According to learned potential, on a structure that it relaxed and DFT didn't, a (001)-oriented surface of HoOsIrP2 in No. 129 has a ΔE_N* (MLFF energy and relaxation, not DFT-relaxed) of 0.63 eV, a ΔE_O* (MLFF energy and relaxation, not DFT-relaxed) of 0.86 eV and an adsorption energy of N relative to that of O from a machine-learned potential, on a structure relaxed with that potential rather than DFT of -0.22 eV. At the DFT (PBE) level, Pt2Cu in No. 139 shows a mass density of 17.37 g/cm³, an energy above the lowest-energy combination of other phases of 30 meV atom⁻¹, an atomisation energy per atom of 4.96 eV/atom and a density of states at the Fermi level of 1.33 per eV per atom. According to HSE06+D3, BeAl2Te4 in No. 82 has a theoretical energy gap of 2.26 eV. According to DFT (r2SCAN), SrCa3O4 in No. 221 has a mass density of 3.83 g/cm³, an energy above the lowest-energy combination of other phases of 45 meV atom⁻¹ and an atomisation energy per atom of 5.54 eV/atom. At the r2SCAN+rVV10 level, NaSmTe2 in No. 166 (remark: 4f moments left out) shows a net spin moment of 0.00 μ_B/atom. At the DD-r2SCANH with spin-orbit coupling level, RbLiF2 in C2/c shows an Eg^dir − Eg (DD-r2SCANH) of 0.00 eV. At the DFT (r2SCAN) level, NaCuO2 in No. 12 shows a mass density of 4.32 g/cm³ and an atomisation energy per atom of 3.82 eV/atom. At the DD-r2SCANH with spin-orbit coupling level, TaOI2 in No. 12 shows an Eg^dir − Eg (DD-r2SCANH) of 0.15 eV.